{"compound": "Ia-3 In₂O₃ with 4.8×10²⁰ Tl atoms/cm³ occupying 1.56% of the In positions", "system": "ordered neutral dopants, site coordinated by 6 O, undoped-host r2SCAN lattice, point symmetry 2", "method": "r2SCAN", "remark": "not checked against measurements; another form is close in energy, and other methods may prefer it", "mean NN distance dNN of Tl [Å]": 2.262, "minimum nearest-neighbor bond length d_min of Tl [Å]": 2.193, "maximum Tl–ligand bond length [Å]": 2.298, "off-site displacement of the thallium atom [Å]": 0.01, "average first-shell distance around the replaced atom in the undoped lattice [Å]": 2.189, "mean normal strain (εxx + εyy + εzz)/3 on freeing the cell [%]": 0.069}